First-principles data

Within r2SCAN, V6Mo (R-3) (+3% biaxial strain in the (0001) plane) is found to have a N(E) within ~0.2 eV of E_F of 1.405 states/eV per atom, an energy relative to the unstrained structure of 11.08 meV per atom and an average in-plane stress (tensile positive) of 3.916 GPa. Ag₅Zn (P4/mmm) was studied in mBEEF, where its N(E) within ~0.2 eV of E_F equals 0.267 states/eV per atom.